First-principles data

Task: estimate the HISS result for ZnCuPt2 (space group P4/mmm, no. 123) (remark: without LO-TO splitting).
Answer: highest phonon wavenumber at q = 0 (without LO–TO splitting) 219 cm-1

Task: estimate the GGA-PBEsol result for IrTaSi (space group F-43m, no. 216) (-1.5% biaxial strain in the (001) plane) (remark: without LO-TO splitting).
Answer: highest phonon wavenumber at q = 0 (without LO–TO splitting) 303 cm-1

Task: estimate the LDA result for InCuBe2Te4 (space group I-42m, no. 121) (remark: without LO-TO splitting).
Answer: highest phonon wavenumber at q = 0 (without LO–TO splitting) 464 cm-1

Task: estimate the HSE12 result for CaCdGa3 (space group I-4m2) (remark: without LO-TO splitting).
Answer: highest phonon wavenumber at q = 0 (without LO–TO splitting) 251 cm-1

Q: What does GGA-PBEsol give for GaInSc2O6 (space group P-3m1, no. 164) (at 6 GPa) (remark: without LO-TO splitting)?
A: The highest phonon wavenumber at q = 0 (without LO–TO splitting) is 685 cm-1.

Q: What does PET-OMat-S (machine-learned potential) give for Co2TaMg (space group P4/mmm, no. 123) (+0.8% biaxial strain in the (001) plane) (remark: without LO-TO splitting)?
A: The highest phonon wavenumber at q = 0 (without LO–TO splitting) is 297 cm-1.

Task: estimate the HSE06 result for Ca5OSe4 (space group I-4m2, no. 119) (remark: without LO-TO splitting).
Answer: highest phonon wavenumber at q = 0 (without LO–TO splitting) 331 cm-1

Experiment gives PbSe (Fm-3m) a zone-centre TO phonon of 44 cm⁻¹ (NaCl type, 77 K).
Q: What does PET-OMAD-S (machine-learned potential) give for rock-salt PbSe (space group Fm-3m) (remark: without LO-TO splitting)?
A: The highest phonon wavenumber at q = 0 (without LO–TO splitting) is 50 cm-1.

Task: estimate the HSE06 result for Pt2PdFe (space group P4/mmm, no. 123) (remark: without LO-TO splitting).
Answer: highest phonon wavenumber at q = 0 (without LO–TO splitting) 221 cm-1

Task: estimate the r²SCAN result for Sn5Si2C (space group P3m1, no. 156) (at 4 GPa) (remark: without LO-TO splitting).
Answer: highest phonon wavenumber at q = 0 (without LO–TO splitting) 715 cm-1

Q: What does GGA-PBEsol give for Ba2HfPtO6 (space group Fm-3m) (remark: without LO-TO splitting)?
A: The highest phonon wavenumber at q = 0 (without LO–TO splitting) is 798 cm-1.

Task: estimate the GGA-PBEsol result for Zr4Nb3 (space group I4/mmm) (on the lattice of Ta4Nb3) (remark: without LO-TO splitting).
Answer: highest phonon wavenumber at q = 0 (without LO–TO splitting) 212 cm-1